Calculated properties

* ReNiP (P6̄2m, #189): PET-OMat-S (machine-learned potential) (remark: without LO-TO splitting) ω_max(Γ) 435 1/cm
* SrMnIn₂ (P4/nmm, #129): PET-OMat-S (machine-learned potential) (remark: doubtful: it relaxed to a cell whose proportions differ from the given one's by over 8%; without LO-TO splitting) ω_max(Γ) 178 1/cm
* HfTi₃C₃N (R3m, #160): GFN1-xTB (tight binding) (remark: without LO-TO splitting) ω_max(Γ) 605 1/cm
* ZnGaAlSe₄ (I4̄, #82), at a pressure of 2 GPa: GGA-PBEsol (remark: without LO-TO splitting) ω_max(Γ) 380 1/cm